{"formula": "cesium sulfide (Cs2S)", "sg": "P6_3/mmc", "xc": "G0W0 with spin-orbit coupling", "calculated bandgap energy [eV]": 4.16}
{"formula": "In4Mg5Li6Cl20", "sg": "I4/mmm", "xc": "r2SCAN+rVV10", "volumetric mass density [g/cm³]": 2.96, "ΔE vs. competing phases [meV per atom]": 25, "atomisation energy per atom [eV per atom]": 3.48}
{"formula": "NaLaSnSe4", "sg": "P21", "xc": "DFT-r2SCAN", "volumetric mass density [g/cm³]": 4.50, "atomisation energy per atom [eV per atom]": 3.93}
{"formula": "Th2CuTe6", "sg": "P2_1/m", "xc": "r2SCAN+rVV10", "volumetric mass density [g/cm³]": 7.69, "ΔE vs. competing phases [meV per atom]": 8, "atomisation energy per atom [eV per atom]": 4.56, "total DOS at the Fermi energy [per eV per atom]": 0.11}
{"formula": "RhYGe", "sg": "Pnma", "xc": "DFT (LDA)", "volumetric mass density [g/cm³]": 8.24, "total DOS at the Fermi energy [per eV per atom]": 0.44}
{"formula": "ordered KBr0.5Cl2.5", "sg": "P2_1/c", "xc": "r2SCAN+rVV10", "atomic volume [Å^3/atom]": 28.4}
{"formula": "mixed-valence perovskite AuCsCl3", "case": "gap: HSE06, wavelength: 589, thickness: 30", "xc": "r2SCAN with independent particles and HSE06's gap, where absorption reaches 1 per μm", "remark": "by direct transitions alone, 0.03 eV above the indirect gap", "photon energy at which the absorption coefficient reaches 1 μm⁻¹ [eV]": 1.30}
{"formula": "InHgBa", "sg": "Imm2", "xc": "r2SCAN, from the optical spectrum", "Drude plasma frequency [eV]": 2.47}
{"formula": "GaBeIr2", "sg": "Fm-3m", "xc": "DFT-PBEsol", "electron-phonon resistivity at 300 K [μΩ cm]": 2.7}
{"formula": "RaLiP", "sg": "P4/nmm", "xc": "r2SCAN+rVV10", "calculated bandgap energy [eV]": 0.51}
{"formula": "K2HfNiAs2", "sg": "P-4m2", "xc": "DFT-HSE06", "calculated minimum direct energy gap [eV]": 0.49}
{"formula": "Li4PdPt", "sg": "P6/mmm", "xc": "optB86b-vdW", "heat of formation [eV per atom]": -0.45}